DFT results

With r²SCAN on r²SCAN+rVV10 geometries, we obtain for intact adsorbed HI on hydroxylated (-111) face of monoclinic-phase HfO2 bearing 2.3 terminal and 2.3 bridging OH groups per square nanometer (adsorbed at an areal density of 0.76/nm²) (remark: at best metastable, as a reacted form is lower) a shift of the vacuum level by the adsorbate (relative to the adsorbate-free surface) of -0.12 eV.
With r²SCAN on r²SCAN+rVV10 geometries, we obtain for the adsorbed product of the step O-HfCl3* + Me2NNH2 → O-HfCl2(NHNMe2)* + HCl (earlier: HfCl4 binds at O-H and loses Cl as HCl) on α-cristobalite SiO2(101) surface with 4.9 single silanol groups per nm² (adsorbed at an areal density of 0.61/nm²) (remark: the product may have lower forms) a shift of the vacuum level by the adsorbate (relative to the adsorbate-free surface) of -0.30 eV.